{"formula": "CoFe₇", "sg": "Im3̄m, No. 229", "case": "Ga_Co, 1-in-4 replacement", "xc": "PBE", "substitution energy [eV]": -0.30}
{"formula": "GeSSe", "sg": "P3m1, No. 156", "case": "P_Se, 1-in-9 replacement", "xc": "PBE+D3(BJ)", "substitution energy [eV]": 1.36}
{"formula": "Pb₂SSe", "sg": "R3̄m, No. 166", "case": "Cl_S, 1-in-7 replacement", "xc": "WC", "remark": "doubtful: it includes the strain energy of another functional's geometry", "substitution energy [eV]": -0.19}
{"formula": "rhombohedral KNbO3", "sg": "R3m", "case": "W substituting for Nb, 1 in 7", "xc": "rSCAN", "remark": "doubtful: it includes the strain energy of another functional's geometry", "substitution energy [eV]": 1.76}
{"formula": "alpha-W", "case": "substitutional vanadium, 1-in-32 replacement", "xc": "SevenNet-l3i5 (machine-learned potential)", "substitution energy [eV]": -0.36}
{"formula": "Al₅Co₂", "sg": "P6₃/mmc, No. 194", "case": "Zn_Al (next to 10 Al and 3 Co), 1-in-20 replacement", "xc": "PBEsol", "substitution energy [eV]": 0.53}
{"formula": "YScIn2N4", "sg": "R-3m", "case": "Mg substituting for Sc, 1 in 4", "xc": "r2SCAN", "substitution energy [eV]": 3.73}
{"formula": "CuPt-ordered AlInP₂", "sg": "R3m, No. 160", "case": "Sn_In, 1-in-7 replacement", "xc": "PET-OMat-S (machine-learned potential)", "substitution energy [eV]": 0.56}
{"formula": "Al₉Nb₃Ti₄", "sg": "P4/mmm, No. 123", "case": "Hf_Ti (site 2 of 3), 1-in-8 replacement", "xc": "optB88-vdW", "remark": "doubtful: it includes the strain energy of another functional's geometry", "substitution energy [eV]": 0.28}
{"formula": "Al₁₀CrW", "sg": "P312, No. 149", "case": "Ge_Al (site 2 of 5), 1-in-30 replacement", "xc": "PBE", "substitution energy [eV]": 0.78}
{"formula": "2H-Se₂W", "case": "As_Se, (0001)-oriented, in-plane biaxial strain of +4.5%, 1 of 16 sites doped", "xc": "LDA", "remark": "doubtful: it includes the strain energy of another functional's geometry", "substitution energy [eV]": 1.38}
{"formula": "MgSe₂Zn", "sg": "P3m1, No. 156", "case": "Br_Se (site 2 of 6), 1-in-18 replacement", "xc": "PET-OMat-S (machine-learned potential)", "substitution energy [eV]": 0.74}